| Compound | System | Method | Remark | Arrhenius activation energy of the reaction from the adsorbed state at 250 °C [eV] | log10[k(250 °C)/s⁻¹] for the adsorbed precursor state reacting | log10 of the reaction probability per surface collision at 250 °C |
|---|---|---|---|---|---|---|
| OH-terminated amorphous SiO<sub>2</sub> (4.1 OH nm⁻²) | reaction O-[C3H9Si]* + Ru(EtCp)2 → O-Ru(EtCp)* + [C3H9Si]EtCp (Ru(EtCp)2 = bis(ethylcyclopentadienyl)ruthenium) at a full inhibitor layer of hexamethyldisilazane (bound by SiMe3(NHSiMe3) + H* → SiC3H9* + SiC3H11N; 2.8 per nm²), 1.45 nm² cell, gas at 10 Pa | transition-state theory on HSE06-D3(BJ)//r²SCAN+rVV10 | not checked against measurements; from a constrained structure, not a true saddle; one patch of a glass that a learned potential made; the slab has a lower form; with estimated vibrations | 4.43 | -31.6 | -45.1 |